DFT results

When monoclinic Ra2Ag5CmS6 in C2/m is calculated with r2SCAN shifted to the HSE06 gap, the refractive index at 589 nm for light polarized at 26° to a is 2.67, the index of refraction along b at a wavelength of 589 nm is 2.70 and the index of refraction at 589 nm for light polarized 30° from the c-axis is 2.77.

When monoclinic K3Pb2USe6 in C2/m is calculated with r2SCAN+rVV10 shifted to the HSE06 gap, the n(589 nm, E ⊥ ab) is 2.57, the index of refraction along b at a wavelength of 589 nm is 3.11 and the refractive index along the a axis at 589 nm is 3.16.